First-principles data

Formula, Space group, Method, Result
CrPt2Au, P4/mmm, r²SCAN, Cr-projected spin moment magnitude from a calculation with spin-orbit coupling 3.36 μB; net spin moment with SOC 3.39 μB per formula unit
Rb3Hg2NiF9, "P-3m1, No. 164", r²SCAN+U, Ni-projected spin moment magnitude from a calculation with spin-orbit coupling 1.73 μB
Hf3FeNi2, "Cmmm, No. 65", r²SCAN, Fe-projected spin moment magnitude from a calculation with spin-orbit coupling 1.55 μB; net spin moment with SOC 1.47 μB per formula unit
RbNaPuBr6, "P-31c, No. 163", r²SCAN+U, Pu-projected spin moment magnitude from a calculation with spin-orbit coupling 3.82 μB; net spin moment with SOC 3.87 μB per formula unit